Computed values

## SiH3CH3 adsorbed on Si-terminated PtSi(011) (axes b < a < c) precovered with 5.1 F per nm², 1.58 nm² cell
rev-vdW-DF2 results
remark: it may split as it lands
closest H(ads)–Pt(surf) contact: 1.98 angstrom
adsorbate C–H bond length: 1.10 angstrom
adsorbate C–Si bond length: 1.86 angstrom
longest Si-H bond length in the adsorbate: 1.57 angstrom